BaCO<sub>3</sub> (barium carbonate) (space group R3m); r²SCAN0; total magnetic moment per atom 0.00 Bohr magnetons per atom
Ra<sub>2</sub>CoF<sub>6</sub> (space group I4/mmm); r²SCAN+U fit to orders, Monte Carlo; T_N (fit to magnetic configurations) 51 K
MoIr<sub>6</sub>Sn (space group P-6m2); PBE; total magnetic moment per atom 0.00 Bohr magnetons per atom
gamma-silver sulfoiodide; HSE06; theoretical energy band gap 1.52 eV [experiment: Ag3SI (β, Pm-3m): optical gap = 1.11 eV (298 K, annealed, photoacoustic spectroscopy)]
inverse perovskite Sc<sub>3</sub>InN; r2SCAN; ρ 4.95 g/cm3; E<sub>hull</sub> (compound itself excluded from the hull) -113 meV/atom; E<sub>coh</sub> per atom 5.13 eV per atom; density of states at the Fermi energy 0.47 per eV per atom
LiBaCa<sub>3</sub>C<sub>6</sub>N<sub>3</sub> (space group R3m); r2SCAN; atomic volume 13.8 Å³/atom
ThSbTe (space group P4/nmm); r2SCAN; atomic volume 30.3 Å³/atom
Tb3Ta2B10 (space group P6/mmm); PBE; ρ 9.73 g/cm3; density of states at the Fermi energy 0.17 per eV per atom
Hg1 K2 Sn1 Te4 (space group #121); r²SCAN+rVV10; atomic volume 33.8 Å³/atom
Y2Rh2B (space group C2/c), no spin; r2SCAN; formation energy -0.64 eV per atom
Rb<sub>5</sub>Sc<sub>3</sub>Mo<sub>2</sub>S<sub>10</sub> (space group C2/m); r2SCAN; ρ 3.76 g/cm3; E<sub>hull</sub> (compound itself excluded from the hull) 57 meV/atom; E<sub>coh</sub> per atom 4.41 eV per atom
Fe<sub>3</sub>Co<sub>4</sub>NiGa<sub>2</sub> (space group R-3m); PBEsol; formation energy -0.17 eV per atom